Computed values

## Al6CrHf [P4/mmm], Va_Cr[0] defect, 32-atom cell
PBEsol results
density of states within about 0.4 eV of the Fermi level: 0.374 states/eV per atom
spin polarisation near the Fermi level: 5.73 %
net spin moment of the cell: 3.62 μB
largest spin moment on one atom: 1.852 μB

## V2WSi6 [C222], neutral W-on-V antisite, 36-atom cell
vdW-DF2 results
density of states within about 0.4 eV of the Fermi level: 0.382 states/eV per atom

## Pd4Ti [I4/m], Ti_Pd[0] defect, 30-atom cell
BEEF-vdW results
density of states within about 0.4 eV of the Fermi level: 0.829 states/eV per atom

## Sn3Ti5 [P63/mcm]
BLYP results
density of states within about 0.4 eV of the Fermi level: 0.969 states/eV per atom

## Sr2MgAg [Fm-3m], Cd substituting for Mg, 1 in 8
r2SCAN results
density of states within about 0.4 eV of the Fermi level: 0.783 states/eV per atom

## Co8RhS8 [I4/mmm], Sn_Co defect, 1 in 16
HSE06 results
remark: doubtful: the cell isn't fully relaxed
density of states within about 0.4 eV of the Fermi level: 0.244 states/eV per atom

## LaPdGa5 [P4/mmm], neutral Pd vacancy, 28-atom cell
PBEsol results
density of states within about 0.4 eV of the Fermi level: 0.434 states/eV per atom

## CrFe4Rh [F-43m]
r2SCAN results
density of states within about 0.4 eV of the Fermi level: 0.942 states/eV per atom
spin polarisation near the Fermi level: 38.97 %
largest spin moment on one atom: 3.221 μB